BeCO$_3$ in #167 / r²SCAN / modulus of elasticity in shear: 69 GPa / E-modulus: 182 GPa